[r²SCAN+rVV10] monoclinic C6H14O4N4S in #15: hole polaron level above the VBM = 1.64 eV, STH binding energy = 0.75 eV